Computed values

Formula & Case & Functional & Remark & Result \\
\hline
Ta at the coincidence interface of Ru(0001) with Al-terminated α-Al2O3(0001) & one solute per 0.76 nm² of interface, lattice-matched at 3:1 surface cells with a 30° twist, mismatch strain of -1.6% and -1.6% taken up by Al$_2$O$_3$ & PBEsol & the same calculation in r2SCAN missed its lab check; an idealized interface, with no sites tried inside the Al2O3; the cell's two interfaces act on each other across the thin layer; a lower structure may exist; a lower, rearranged form isn't counted & ΔW$_{sep}$ per solute atom (Rice-Wang), solute on the Ru fracture surface, negative for embrittlement 0.04 eV \\
Hg-doped Al Σ5 (210)[001] symmetric tilt grain boundary (fcc) & area per solute atom of 0.89 nm² & r²SCAN & only its sign was checked against measurements & Rice-Wang change in work of separation per solute atom, solute at its most stable site on either fracture surface (negative if embrittling) -0.53 eV; change in ideal work of separation per area, solute in its most stable free-surface site on either side -0.10 J/m2 \\
S substituting for Ir at the Σ3 (112)[1-10] symmetric tilt grain boundary in CsCl-type IrAl & one solute atom per 0.88 nm² & PBEsol & not checked against measurements & Rice-Wang change in work of separation per solute atom, solute at its most stable site on either fracture surface (negative if embrittling) -3.42 eV \\
interfacial Zn at coincident Ru(0001)/3C-SiC(111) (Si-terminated) & one solute per 0.76 nm² of interface, lattice-matched at 4:3 surface cells with a 30° twist, mismatch strain of 1.4% and 1.4% taken up by SiC & RPBE & the same calculation in r2SCAN missed its lab check; an idealized interface, with no sites tried inside the SiC & ΔW$_{sep}$ per solute atom (Rice-Wang), solute on the Ru fracture surface, negative for embrittlement -0.59 eV \\
phosphorus substituted for aluminum at the (112)[1$\bar{1}$0] symmetrical tilt grain boundary in theta-CuAl$_2$ & area per solute atom of 0.83 nm² & r²SCAN & not checked against measurements; the fracture surfaces are metastable & Δ(2γ_int) per solute atom in the Rice-Wang model, solute in the as-cleaved position (negative = embrittling) -1.18 eV; change in work of separation per area, solute retained at the site exposed by cleavage -0.23 J/m2; E$_{seg}$^FS (substitutional in bulk CuAl$_2$ → as-cleaved surface site, negative = bound) -1.46 eV \\
S at the Rh(111)/3C-SiC(111) coincidence interface with Si-terminated SiC & one solute per 0.75 nm² of interface, lattice-matched at 4:3 surface cells with a 30° twist, mismatch strain of 0.7% and 0.7% taken up by SiC & PBEsol & the same calculation in r2SCAN missed its lab check; an idealized interface, with no sites tried inside the SiC; the conductor would break within itself first & ΔW$_{sep}$ per solute atom (Rice-Wang), solute on the Rh fracture surface, negative for embrittlement -2.83 eV \\
N at the coincidence heterointerface formed by Ta-terminated trigonal Ta$_2$N(0001) and Cu(111) & one solute per 0.72 nm² of interface, lattice-matched at 13:9 surface cells with a 13.9° twist, mismatch strain of -1.2% and -1.2% taken up by Ta$_2$N & RPBE & the same calculation in r2SCAN missed its lab check; an idealized interface, with no sites tried inside the Ta2N; the conductor would break within itself first & solute-induced change in the work of separation per solute atom in the Rice-Wang model, solute on the Ta$_2$N side after fracture (negative = embrittling) -1.76 eV \\
Cl substituting for Cu at the coincidence interface of Al-terminated θ-CuAl2(001) with Ti(0001) & one solute atom per 1.08 nm², matched at 3:15 surface cells, rotated by 15°, Ti strained by 0.1% and -3.6% & r²SCAN & this method missed its lab check; an idealized interface, with no sites tried inside the Ti; the partner has distorted; the host has moments that may be an artifact; the interface was relaxed in a higher electronic state; the conductor would break within itself first & solute-induced change in the work of separation per solute atom in the Rice-Wang model, solute on the CuAl$_2$ side after fracture (negative = embrittling) -0.72 eV; ΔW$_{sep}$/A, solute on the CuAl$_2$ fracture surface -0.11 J/m2 \\
Si substituting for Sc at the Σ11 (113)[1-10] symmetric tilt grain boundary in L12 Al3Sc & one solute atom per 1.11 nm² & RPBE & not checked against measurements & Rice-Wang change in work of separation per solute atom, solute at its most stable site on either fracture surface (negative if embrittling) -0.11 eV \\
Cl solute at the Σ3 (111)[1$\bar{1}$0] STGB in fcc Cu & area per solute atom of 0.66 nm² & PBEsol & only its sign in r2SCAN was checked against measurements & Rice-Wang change in work of separation per solute atom, solute at its most stable site on either fracture surface (negative if embrittling) -3.58 eV \\
O at the Ir(111)/α-Al$_2$O$_3$(0001) coincidence interface with Al-terminated α-Al$_2$O$_3$ & one solute per 0.77 nm² of interface, lattice-matched at 3:1 surface cells with a 30° twist, mismatch strain of -1.1% and -1.1% taken up by Al$_2$O$_3$ & RPBE & the same calculation in r2SCAN missed its lab check; an idealized interface, with no sites tried inside the Al2O3; the cell's two interfaces act on each other across the thin layer & solute-induced change in the work of separation per solute atom in the Rice-Wang model, solute on the Al$_2$O$_3$ side after fracture (negative = embrittling) 0.55 eV \\
Ta at the coincidence interface of Cu(111) with Ta-terminated WC-type TaN(0001) & one solute per 0.66 nm² of interface, lattice-matched at 4:3 surface cells with a 30° twist, mismatch strain of -0.6% and -0.6% taken up by TaN & PBEsol & the same calculation in r2SCAN missed its lab check; an idealized interface, with no sites tried inside the TaN; the conductor would break within itself first & solute-induced change in the work of separation per solute atom in the Rice-Wang model, solute on the TaN side after fracture (negative = embrittling) 1.31 eV \\
hcp Ru (10$\bar{1}$2)[1$\bar{2}$10] symmetric tilt grain boundary containing Ti & area per solute atom of 0.69 nm² & RPBE & only its sign in r2SCAN was checked against measurements & Δ(2γ_int) per solute atom in the Rice-Wang model, solute in the as-cleaved position (negative = embrittling) -0.04 eV \\
Sn on the Si site at the (011) twin boundary in C54 TiSi$_2$ & 1.13 nm² of boundary area per solute atom, cell axes in order of increasing length a, b, c & PBEsol & not checked against measurements & Rice-Wang change in work of separation per solute atom, solute at its most stable site on either fracture surface (negative if embrittling) -1.69 eV \\
P substituting for Rh at the Σ3 (112)[1-10] symmetric tilt grain boundary in CsCl-type RhAl & one solute atom per 0.87 nm² & RPBE & not checked against measurements & Rice-Wang change in work of separation per solute atom, solute at its most stable site on either fracture surface (negative if embrittling) -2.35 eV \\
oxygen at the coincidence-lattice interface of molybdenum (110) with the titanium-terminated (111) face of TiN & one solute per 0.98 nm² of interface, lattice-matched at 14:13 surface cells with a 0.8° twist, mismatch strain of 0.2% and -2.7% taken up by TiN & RPBE & the same calculation in r2SCAN missed its lab check; an idealized interface, with no sites tried inside the TiN & ΔW$_{sep}$ per solute atom (Rice-Wang), solute on the Mo fracture surface, negative for embrittlement -1.10 eV \\